Computed values

PBEsol run on Zn₅MgSe₆ (P3m1) finished: volume = 23 Å³ per atom
LDA run on Bi2Te3-type In2Te3 (R-3m), +4.5% uniaxial strain along [11-20] (remark: doubtful: the result may owe much to the strain of another method's geometry) finished: density of states within about 0.2 eV of the Fermi level = 0.326 states/eV per atom
HSE06 run on SrLaCo2N2 (P-4m2) finished: Poisson's ratio (Hill average) = 0.312, longitudinal speed of sound in a polycrystal = 5.582 km/s, transverse speed of sound in a polycrystal = 2.917 km/s, elastic Debye temperature = 384.5 K
PBEsol run on RuTa (Pnma) finished: formation energy = -0.2 eV per atom
HSE06 run on NiHf₃ (P4/mmm) finished: elastic constant C13 = 94.80 GPa, elastic constant C33 = 148.7 GPa, elastic constant C44 = 50.14 GPa, Poisson's ratio (Hill average) = 0.318, longitudinal speed of sound in a polycrystal = 3.793 km/s, transverse speed of sound in a polycrystal = 1.960 km/s
HSE06 run on AuNaTe (P6₃mc) (remark: doubtful) finished: formation energy = -0.6 eV per atom
PBEsol run on Ag₂MgTe₂ (P-3m1) finished: volume = 24 Å³ per atom
optB86b-vdW run on BeCd2O3 (Imm2) finished: formation energy = -1.6 eV per atom